Calculated properties

Task: estimate the r²SCAN-D4//ωB97X-D3(BJ) result for the gas-phase dissociative electron attachment e⁻ + SeH(OtBu) → SeH + OtBu⁻ (remark: not checked against measurements).
Answer: thermochemical threshold energy at 0 K 0.35 eV

Task: estimate the transition-state theory on HSE06-D3(BJ)//r²SCAN+rVV10 result for the reaction NH3(g) + H* → NH2* + H2(g) (exchange with a surface group; the molecule's H atom bonds to the surface group's H atom, and the rest of the molecule stays on the surface) at a surface Al atom on otherwise clean AlN(11-20) (1.07 nm² cell) (remark: not checked against measurements; a higher saddle may lie on the way; the barrier may be largely the molecule's release from another site).
Answer: log10 of the rate of crossing the barrier in s⁻¹ (from the gas at 1 Torr, per free site, 1100 °C) 3.5, log10 of the rate of crossing the barrier in s⁻¹ (from the gas at 1 Torr, per free site, 1350 °C) 3.4, log10 of the rate of crossing the barrier in s⁻¹ (from the gas at 1 Torr, per free site, 1600 °C) 3.3, log10 of the rate constant of crossing the barrier in s⁻¹ (from the adsorbed state, 1100 °C) 6.8, log10 of the rate constant of crossing the barrier in s⁻¹ (from the adsorbed state, 1350 °C) 7.8 and log10 of the rate constant of crossing the barrier in s⁻¹ (from the adsorbed state, 1600 °C) 8.5